DFT results

monoclinic Mg2CdZnTe4 (space group Cm, monoclinic) / DSH / calculated smallest direct gap: 2.773 eV